Simulation summary

MgHfO2 in P63/mmc, no. 194, (0001) slab by GGA-PBEsol (remark: may be polar) → γ_surf 1.9 J/m2